| Crystal | Symmetry | Method | Lowest optical phonon frequency at Γ (imaginary shown as negative) [1/cm] |
|---|---|---|---|
| Au3Cu3In2 | Amm2, orthorhombic | PET-OMAD-S (machine-learned potential) | 43.71 |